Simulation summary

* trigonal CdGeN<sub>2</sub> [#156], biaxial ε<sub>∥</sub> = +3%, (10-10) plane: MACE-MPA-0 (machine-learned potential) V/N 14.4 Å^3/atom